Computed values

Q: What does DFT-PBEsol give for tetragonal Sr<sub>2</sub>Ir<sub>3</sub>CuGa<sub>4</sub> (P-4m2, no. 115)?
A: The ΔH<sub>f</sub> is -0.46 eV per atom.